[HSE06 ΔSCF] HfO2/SiO2 on (001) Si0.75Ge0.25 coherently strained to silicon, Si atom (bonded to 1 H at 1.47 Å, 2 Si at 2.34 to 2.35 Å and 1 Ge at 2.39 Å; bonded to the added H; 4.6 Å into the Si0.75Ge0.25 from the Si0.75Ge0.25/SiO2 interface at the channel's upper face) at a Si vacancy with added 3 H (charge -1; 3.2 Å into the Si0.75Ge0.25 from the Si0.75Ge0.25/SiO2 interface at the channel's upper face) in a stack (remark: atoms' shifts narrowly missed their lab check; one small model of the interface; the alloy is an ordered stand-in; the frozen core made Si's shifts 12% too large in test molecules): Si 2p CLS vs. the mean BE in the defect-free Si0.75Ge0.25 interior = -0.34 eV
[PBEsol ΔSCF on HSE06 geometries] 4H-SiC substrate with its polar faces covered by nitrided SiO2, Si atom (bonded to 2 O at 1.62 to 1.63 Å and 2 N at 1.67 to 1.92 Å; 2.5 Å from the defect's centre; 1.7 Å into the amorphous SiO2 from the interface at the Si face (0001) of 4H-SiC) at an O vacancy (charge +2; 3.9 Å into the amorphous SiO2 from the interface at the Si face (0001) of 4H-SiC) in a stack (remark: atoms' shifts narrowly missed their lab check; one small model of the interface; the frozen core made Si's shifts 12% too large in test molecules; not converged with the cell's size): Si 2p chemical shift relative to the same atom in the absence of the defect = 1.15 eV, initial-state component of the Si 2p CLS vs. the same atom in the defect-free cell = 1.47 eV